Calculated properties

fluorine-passivated Si(100)-2×1 surface with a single F on every dimer atom, Cl atom (bonded to Ta; Cl-Ta 2.37 Å; one of 4 alike) of intact adsorbed TaCl5, adsorbate coverage of 0.85 per nm² by HSE06 ΔSCF on r2SCAN+rVV10 geometries (remark: its lab check passed, but had no case like this) -> Cl 2p3/2 core-level binding energy (CLBE, from the surface's pre-adsorption vacuum level, aligned to one measured peak) 204.78 eV
reaction Rh(CH2CHCH2)(CO)* → Rh(CH2CHCH2)* + CO* on Si-terminated MnP-type RhSi(011) (axes b < a < c) precovered with 6.3 Cl per nm², 1.58 nm² of surface per periodic cell by rev-vdW-DF2 (remark: the barrier may be far too high, as the path may not begin at the reactant's lowest pose) -> Rh–C distance in the transition state, breaking bond 3.91 Å, magnitude of the TS imaginary frequency with the slab atoms held fixed 128 cm^-1, net Bader charge on the adsorbate in the activated complex -0.47 e, ZPE(TS) − ZPE(reactant state) -0.04 eV